{"formula": "unpassivated, adsorbate-free Ge(001) surface, 2×1", "case": "reaction H2O(g) → OH* + H* (dissociative adsorption) at the two atoms of one dimer (bare Ge and bare Ge), 2.56 nm² cell", "xc": "transition-state theory on RPBE//r2SCAN+rVV10", "remark": "r2SCAN+rVV10 missed its lab check on barriers", "lg(r/s⁻¹) per free surface site, gas → TS, 1 Torr, 300 °C": -3.7, "lg(r/s⁻¹) per free surface site, gas → TS, 1 Torr, 400 °C": -2.8, "lg(r/s⁻¹) per free surface site, gas → TS, 1 Torr, 500 °C": -2.1}
{"formula": "silanol-terminated alpha-cristobalite SiO2 (101) surface, 4.9 OH nm⁻², all single silanols", "case": "etch step (*O)3SiF + H2O(g) → (*O)2SiF(OH) + *OH (H2O breaking the Si-O back bond), 1.63 nm² cell", "xc": "transition-state theory on ωB97M-V//r2SCAN+rVV10", "remark": "r2SCAN+rVV10 missed its lab check on barriers; a higher saddle may lie on the way", "log10 of the pseudo-first-order rate constant in s⁻¹ per free site, from the gas at 1 Torr and 25 °C": -16.7, "log10 of the pseudo-first-order rate constant in s⁻¹ per free site, from the gas at 1 Torr and 250 °C": -8.7, "log10 of the pseudo-first-order rate constant in s⁻¹ per free site, from the gas at 1 Torr and 600 °C": -4.2, "log10 of the kinetic constant in s⁻¹ for the adsorbed molecule passing over the barrier at 25 °C": -15.8, "log10 of the kinetic constant in s⁻¹ for the adsorbed molecule passing over the barrier at 250 °C": -3.8, "log10 of the kinetic constant in s⁻¹ for the adsorbed molecule passing over the barrier at 600 °C": 2.6}
{"formula": "unpassivated, adsorbate-free Si(001) surface, 2×1", "case": "reaction Ge2H6(g) → Ge2H5* + H* (dissociative adsorption) at the two atoms of one dimer (bare Si and bare Si), 2.36 nm² cell", "xc": "transition-state theory on r2SCAN+rVV10", "remark": "this method missed its lab check on barriers", "lg(r/s⁻¹) per free surface site, gas → TS, 1 Torr, 400 °C": 3.9, "lg(r/s⁻¹) per free surface site, gas → TS, 1 Torr, 600 °C": 3.3, "lg(r/s⁻¹) per free surface site, gas → TS, 1 Torr, 800 °C": 3.0, "lg(r/s⁻¹) per free surface site, gas → TS, 1 Torr, 1000 °C": 2.8, "log10[k(400 °C)/s⁻¹], starting from the adsorbed state": 10.1, "log10[k(600 °C)/s⁻¹], starting from the adsorbed state": 10.5}
{"formula": "H-covered 4H-SiC(000-1) with bilayer steps", "case": "reaction SiCl2(g) + H* → SiHCl2* (insertion in a surface bond) at a surface Si atom at a step's edge, 2.62 nm² cell", "xc": "transition-state theory on RPBE//r2SCAN+rVV10", "remark": "not checked against measurements", "lg(r/s⁻¹) per free surface site, gas → TS, 1 Torr, 1100 °C": -2.3, "lg(r/s⁻¹) per free surface site, gas → TS, 1 Torr, 1350 °C": -1.6, "lg(r/s⁻¹) per free surface site, gas → TS, 1 Torr, 1600 °C": -1.0}
{"formula": "stepped Si(001)-(2×1) with rebonded SB steps, H-terminated except at the reaction site", "case": "reaction Si2H6(g) → SiH3* + SiH3* (dissociative adsorption; SiH3 goes to the Si atom and SiH3 to the Ge atom) at two neighbouring rebonded atoms at a step's foot (bare Si and bare Ge), 4.73 nm² cell", "xc": "transition-state theory on HSE06-D3(BJ)//r2SCAN+rVV10", "remark": "r2SCAN+rVV10 missed its lab check on barriers", "lg(r/s⁻¹) per free surface site, gas → TS, 1 Torr, 400 °C": 4.0, "lg(r/s⁻¹) per free surface site, gas → TS, 1 Torr, 600 °C": 3.6, "lg(r/s⁻¹) per free surface site, gas → TS, 1 Torr, 800 °C": 3.4, "lg(r/s⁻¹) per free surface site, gas → TS, 1 Torr, 1000 °C": 3.2, "log10[k(400 °C)/s⁻¹], starting from the adsorbed state": 9.5, "log10[k(600 °C)/s⁻¹], starting from the adsorbed state": 10.1}